First-principles data

compound  space group  system  theory  remark  result
a Ga vacancy with added 3 H near the interface of amorphous HfO2 on amorphous InGa3Zn2O8  -  3.0 Å into the amorphous InGa3Zn2O8 from interface 1  HISS  one site in one model; includes a wider rearrangement of the stack; not checked against measurements  energy of reaction for passivation, atoms referenced to H2 molecules, Fermi energy at midgap of a-InGa3Zn2O8 (negative = exothermic) -6.25 eV
gas-phase ion-pair formation e⁻ + Fe(CO)4(SMe2) → Fe(CO)3(SMe2)⁻ + CO⁺ + e⁻  -  -  r2SCAN-D4//ωB97X-D3(BJ)  not checked against measurements; the double hybrid and the other functionals disagree  0 K thermochemical threshold energy 13.88 eV
free pair of neutral fluorine and xenon atoms  -  state: lowest found, energy reference: free atoms  scalar-relativistic r2SCAN  not checked against measurements  interatomic potential energy U(r) at r = 1.1 Å 48.44 eV; interatomic potential energy U(r) at r = 1.2 Å 29.42 eV; interatomic potential energy U(r) at r = 1.3 Å 17.91 eV; interatomic potential energy U(r) at r = 1.4 Å 10.89 eV; interatomic potential energy U(r) at r = 1.5 Å 6.563 eV; interatomic potential energy U(r) at r = 1.6 Å 3.845 eV
[Mn(H2O)6]³⁺(aq)  -  octahedral geometry, quintet state  B3LYP-D4/C-PCM with 12 explicit outer waters  -  mean Mn–O(H2O) bond length 2.043 Å; mean number of H-bonds donated by the solute to the outer waters 11.7; avg. no. of H-bonds accepted from outer H₂O 1.7
4H-CSi  P63mc  carbon-site chlorine (Cl_C), 4H polytype, charge -1, on the C site with 4 Si at 1.88 to 1.90 Å, atom: Si with 3 C at 1.85 Å and 3 Si at 2.48 Å, 2.6 Å from the defect  HSE06 ΔSCF on r2SCAN geometries  such values missed their lab check; the frozen core may make Si's shifts 10 to 20% too large  silicon 2p core-electron binding energy minus its value at the same site in the defect-free lattice -1.49 eV; Si 2p core-level binding energy shift relative to the average over Si sites in the perfect crystal -1.47 eV
non-crystalline In-Zn oxide of metal composition In:Zn = 2:1  -  O atom (neighbours In at 2.05 Å (which has 4 O), In at 2.07 Å (4 O), In at 2.14 Å (6 O); 2.45 Å from the defect) at an O vacancy holding one H (charge +1; as H on metal; the missing O was bonded to 2 In and 2 Zn; nearest metals In at 2.1 Å, Zn at 2.2 Å, Zn at 2.6 Å, In at 2.6 Å and Zn at 3.3 Å)  HSE06 ΔSCF on r2SCAN geometries  not checked against measurements; a learned potential made the glass; without the cell's charged background, about 0.2 eV higher per unit of positive charge  ΔE_B(O 1s) with respect to the pristine-film O average 0.35 eV
a-InGaZnO (In:Ga:Zn = 2:2:1)  -  O atom (bonded to 1 In, 2 Ga and 1 Zn; to 1 In and 2 Zn without the defect; 3.46 Å from the defect) at interstitial H (charge -1; as a hydroxyl; nearest metals In at 2.5 Å, Zn at 2.5 Å, In at 2.9 Å, Zn at 3.0 Å and In at 3.2 Å)  HSE06 on r2SCAN geometries  such values missed their lab check; a learned potential made the glass; metals trap two of the electrons, and in HSE06 such forms are almost never as stable as charge +1; includes a lasting rearrangement of the glass  oxygen-17 quadrupolar coupling C_Q 3.12 MHz
the gas-phase dissociative ionization e⁻ + Zr(O)H2 → Zr(O)H + H⁺ + 2 e⁻  -  -  CCSD(T)//ωB97X-D3(BJ)  not checked against measurements; some of this molecule's thresholds have a large triples correction  0 K thermochemical threshold energy 16.59 eV
Ia-3 In2O3 with 9.5×10²⁰ Si atoms/cm³ occupying 3.12% of the In positions  -  dopants: neutral and periodic, site neighbors: 6 O, lattice: undoped r2SCAN, site symmetry: -3, SOC: off  LAK on r2SCAN geometries  not checked against measurements; another form is close in energy, and other methods may prefer it  Fermi level relative to the conduction band minimum of the undoped host at the same electron concentration with a jellium background 1.174 eV
gas-phase dissociation WOCl4(NHMe2)⁻ → WOCl3(NHMe2)⁻ + Cl  -  -  ωB97M-V//ωB97X-D3(BJ)  not checked against measurements; far from the other functionals; a ground state's spin is unsure  E_diss at 0 K 4.03 eV
wurtzite ZnO  P63mc  Cu on Zn's site, charge +1, spin 1, about C1 symmetry, nucleus: Zn with 4 O at 1.95 to 2.05 Å, 3.22 Å from the atom with the most spin  r2SCAN on HSE06 geometries  the isotropic part lacks core polarization  isotropic hyperfine coupling constant of ⁶⁷Zn -3.97 MHz; axial hyperfine parameter b(⁶⁷Zn) (where A∥ = a + 2b) 0.58 MHz
free-standing rutile (P42/mnm) TiO2(110) slab with 4 cation layers  -  2 by 1 cell, each surface having taken up 2 H2O for every 38 Å²  one-shot HSE06 on r2SCAN+rVV10 orbitals and geometries  the same calculation in r2SCAN+rVV10 missed its lab check  surface energy (mean of both faces, relative to the crystal and free H2O at 0 K) -0.18 J/m^2; integral adsorption energy per H2O, starting from the uncovered film (negative for exothermic uptake) -0.770 eV
wurtzite-structure (B4) CoO(0001) with 5.7 bridging OH per nm², standing in for the native oxide of cobalt  -  reaction O-H* + HfCl4 → O-HfCl3* + HCl at a full inhibitor layer of aniline (bound by aniline + OH* → C6H6N* + H2O; 3.6 per nm²), 1.40 nm² surface unit cell  HSE06-D3(BJ)//r2SCAN+rVV10  not checked against measurements  reaction energy from the separated reactants to the separated products -1.59 eV
Pca2₁ Hf0.5Zr0.5O2 with 6.25% Y on cation sites, compensated by vacancies on 1.56% of O sites  -  (001) epitaxial film, +1% biaxial strain, alloy modeled by one Hf15Zr15Y2O63 SQS  DFT-LDA  not checked against measurements  a-axis lattice constant 5.259 Å; b 5.062 Å; lattice constant c 5.008 Å
θ-Al2O3  -  oxygen monovacancy (V_O), charge -1, spin 1/2, on the O site with 3 Al at a mean 1.79 Å, about Cs symmetry, nucleus: Al with 3 O at 1.81 to 1.88 Å and 1 Al at 2.46 Å, 3.04 Å from the atom with the most spin, mean of 2 alike  r2SCAN on HSE06 geometries  -  ²⁷Al nuclear quadrupole coupling constant (NQCC) -12.9 MHz; Voronoi atomic spin population ρ 0.186 electrons
NiAs-type PbPt  -  J ∥ [-12-10] on (10-10), single crystal, Fuchs-Sondheimer-type diffuse surfaces with p = 0  r2SCAN + a Boltzmann size-effect model  not checked against measurements; its bulk resistivity comes from a calculation that missed its lab check  ρ(295 K) of a square wire, w = h = 5 nm 31.3 uOhm cm; ρ(295 K) of a square wire, w = h = 10 nm 22.3 uOhm cm; ρ(295 K) of a square wire, w = h = 20 nm 17.8 uOhm cm
AlHCl2* dissociation to AlHCl* + Cl* at the (111) surface of copper  -  -  optB88-vdW//rev-vdW-DF2  the same calculation in rev-vdW-DF2 missed its lab check  E_a from the adsorbed reactant 0.40 eV; transition-state level on the energy profile, with the gas-phase reactant as zero -1.02 eV
a-InGaZnO (In:Ga:Zn = 2:1:2)  -  Zn atom (bonded to 4 O; 3.71 Å from the defect) at an O vacancy holding two H (charge +2; as one H on metal and a hydroxyl; the missing O was bonded to 3 In and 1 Ga; nearest metals Ga at 1.8 Å, In at 2.3 Å, In at 2.5 Å, In at 2.5 Å and Ga at 3.6 Å)  HSE06 on r2SCAN geometries  such values missed their lab check; a learned potential made the glass; the sign means little, as η is near 1  zinc-67 quadrupolar coupling C_Q -25.1 MHz
free sheet of graphene  -  one impact of a neutral 35 eV Ar atom, θ = 0° from the surface normal, impact parameters b_1 = 1.10 Å and b_2 = 1.11 Å (both top-layer C), T_slab = 0 K, depth = 0 at the topmost host atom, negative above  r2SCAN molecular dynamics  one trajectory, not a mean  r(projectile–nearest atom) at t = 1 fs 3.40 Å; r(projectile–nearest atom) at t = 6 fs 2.80 Å; r(projectile–nearest atom) at t = 11.1 fs 2.23 Å; r(projectile–nearest atom) at t = 16.7 fs 1.80 Å; r(projectile–nearest atom) at t = 19.5 fs 1.72 Å; r(projectile–nearest atom) at t = 27.1 fs 1.86 Å
HfZrO4  Pc  Fe on Hf's site, polar orthorhombic phase, Hf and Zr in alternate (001) planes, charge -1, spin 5/2, about C1 symmetry, nucleus: Hf with 7 O at 2.03 to 2.30 Å, 3.71 Å from the atom with the most spin  DD-PBE0 on HSE06 geometries  -  Voronoi atomic spin population ρ 0.005 electrons
indium interstitial in amorphous hydrogenated silicon, 10 at.% hydrogen  -  q = +1, midgap Fermi level, mean over the most stable site in each supercell  DD-PBE0 on r2SCAN geometries  not checked against measurements; a learned potential made the glass  solution energy (atomic In reference) -2.36 eV
a-InGaZnO (In:Ga:Zn = 2:1:3)  -  O vacancy holding one H (charge 0; as H on metal; the missing O was bonded to 2 In and 1 Zn; nearest metals Zn at 1.8 Å, In at 2.1 Å, In at 2.3 Å, In at 3.4 Å and Zn at 3.4 Å)  DFT (r2SCAN)  not checked against measurements; a learned potential made the glass; it may ionize in a larger cell; this form is never the stable one in HSE06  In, Ga and H hyperfine-induced ESR width (SD of the full spectrum about its centre) 240.4 mT; standard deviation σ of the entire In, Ga and H hyperfine pattern in ESR after removing the nucleus with the largest contribution 168.1 mT; effective fraction of the ~160-atom cell over which the spin is delocalised (participation ratio) 0.071
4-layer stack of BN in Ab Bc Cb Ac stacking  -  sites labeled bottom to top, uppercase for anions and lowercase for cations  rev-vdW-DF2  not checked against measurements  in-plane lattice parameter a constrained to the monolayer value 2.509 Å; interlayer binding energy per interface 21.05 meV/Å^2; potential step (top vacuum minus bottom vacuum) 0.0 mV; out-of-plane 2D polarization (positive upward) 0.000 pC/m
α-cristobalite SiO2(101) with 4.9 single silanols per nm²  -  reaction O-Si(nPr)Cl2* + H → O-SiCl2* + C3H8 (ligand's removal by a hydrogen atom; following O-H* + Si(nPr)Cl3 → O-Si(nPr)Cl2* + HCl; the grafted Si is bonded to one O of the surface), 1.63 nm² cell  r2SCAN+rVV10  not checked against measurements  pre-reaction adsorption energy, negative when bound -0.01 eV; reaction energy from separated reactants to separated products -0.45 eV; energy change from separated reactants to products still adsorbed on the surface -0.69 eV; desorption energy of the gaseous product 0.24 eV
clean Mo(110) surface  -  MoCl5 adsorbed on a full inhibitor layer of methanethiol (bound by MeSH → CH3S* + ½ H2; 7.8 per nm²), supercell area 1.54 nm², p_gas = 10 Pa  transition-state theory on r2SCAN+rVV10  not checked against measurements; each molecule is taken to wait as the bound ion; the adsorbed precursor is ionized, so this holds only at about one per cell; with estimated vibrations  log₁₀ of the equilibrium fractional surface coverage of the undissociated molecule at 400 °C, reactions excluded 0.0
CaCu5-type Cu5Y  -  -  LAK  not checked against measurements  ballistic-limit conductance per cross-sectional area, current crossing the (0001) plane 0.978 ×10¹⁵ S/m²; ballistic-limit conductance per cross-sectional area, current crossing the (10-10) plane 0.597 ×10¹⁵ S/m²; ballistic-limit conductance per cross-sectional area, current crossing the (11-20) plane 0.629 ×10¹⁵ S/m²; ballistic-limit conductance per cross-sectional area, current crossing the (10-11) plane 0.888 ×10¹⁵ S/m²; average Sharvin conductance per unit area over all plane orientations 0.781 ×10¹⁵ S/m²
loss of one Cl atom from adsorbed SiClF to the surface, forming SiF* and Cl*, on Si-terminated NiSi2(111)  -  -  rev-vdW-DF2  this method missed its lab check  E_a from the adsorbed reactant 0.25 eV
the gas-phase dissociation Hacnac → CH3NHC(CH2)CHC(O)CH3 + H  -  parent molecule: 4-methylamino-3-penten-2-one  PBE0-D3(BJ)//ωB97X-D3(BJ)  not checked against measurements  D_0 3.73 eV
amorphous WO3 with 4.1 OH per nm² (a model of tungsten's native oxide)  -  tetrakis(dimethylamido)hafnium adsorbed on a full inhibitor layer of bis(dimethylamino)dimethylsilane (bound by SiMe2(NMe2)2 + 2 H* → SiC4H13N* + C2H7N; 2.0 per nm²), less one molecule per cell,, 1.46 nm² cell  HSE06-D3(BJ)//r2SCAN+rVV10  not checked against measurements; one patch of a glass that a learned potential made  energy of molecular adsorption, with negative values meaning bound -0.97 eV
gaseous Sr(allyl)  -  name: (allyl)strontium  ωB97M-V//ωB97X-D3(BJ)  -  proportion of Sr 5s character in the extra electron's orbital in the optimised anion structure 87 %; added-electron orbital character not attributable to occupied free-atom shells (geometry-optimized anion) 10 %; rms radius of the anion orbital holding the extra electron after geometry relaxation 3.1 Å
wurtzite Al0.75Sc0.25N with Ga on 8.33% of the cation sites  -  (0001) film at -2% biaxial strain, one quasi-random Al32Sc12Ga4N48 cell, uniform polarization reversal through the layered hexagonal structure  r2SCAN+rVV10  -  half the switched polarization along c 129.6 μC cm⁻²; mean distance moved by the anions relative to the cations 1.221 Å; Z* of an anion averaged over its travel -2.93 e
rhombohedral Nb6Zn7  R-3m  -  RPBE//rev-vdW-DF2  not checked against measurements  E_form -0.12 eV per atom